Computed values

Al4NP3 [R3m], As substituting for P (site 3 of 3), 1 in 12 / DFT (r2SCAN) / energy of substitution 0.46 eV
C6 Hf3 Nb1 Ta2 [P3m1, No. 156], zirconium at the hafnium position (site 2 of 3), site fraction 1/9 / DFT (r2SCAN) / energy of substitution 0.18 eV
hafnium tritelluride (HfTe3) [P2_1/m, No. 11], zirconium at the hafnium position, site fraction 1/8 / rVV10 / energy of substitution -0.40 eV
Cu3 S4 Sb1 [P-43m, No. 215], zinc at the copper position, site fraction 1/12 / vdW-DF2 (remark: doubtful: it includes the strain energy of another functional's geometry) / energy of substitution -1.30 eV
cubic Laves phase TiCo2, lead at the titanium position, site fraction 1/8 / LDA+SOC (remark: doubtful: it includes the strain energy of another functional's geometry) / energy of substitution 2.11 eV
Ag1 C2 Rb1 [P4/mmm, No. 123], nitrogen at the carbon position, site fraction 1/16 / hybrid DFT (HSE06) (remark: doubtful: it includes the strain energy of another functional's geometry) / energy of substitution -0.28 eV
Al4 Ca1 Ir1 Si2 [P4/mmm, No. 123], tantalum at the calcium position, site fraction 1/4 / hybrid DFT (HSE06) / energy of substitution 4.32 eV
Pd1 S6 Ta2 [C2/m, No. 12], selenium at the sulfur position (site 2 of 3), site fraction 1/18 / rVV10 / energy of substitution 0.52 eV
In2PAs [R3m], Si substituting for P (site 1 of 4), 1 in 12 / r²SCAN+D3(BJ)-ATM+SOC (remark: doubtful: it includes the strain energy of another functional's geometry) / energy of substitution 1.82 eV
Sb2 Sn1 Te4 [R-3m, No. 166], cadmium at the tin position, site fraction 1/4 / vdW-DF2 (remark: doubtful: it includes the strain energy of another functional's geometry) / energy of substitution 0.08 eV
Ga5 In3 P8 [Fmm2, No. 42], germanium at the gallium position (site 1 of 4), site fraction 1/10 / hybrid DFT (HSE06) (remark: doubtful: it includes the strain energy of another functional's geometry) / energy of substitution 2.01 eV
As5 Ca8 S1 [I-4, No. 82], antimony at the arsenic position (site 2 of 2), site fraction 1/10 / SOGGA11 / energy of substitution 0.52 eV